Calculated properties

BEEF-vdW predicts that trigonal RbCuGeF6 (P312, #149) has a lowest q = 0 optical phonon frequency ν_opt (minus sign if imaginary) of -44.70 cm^-1.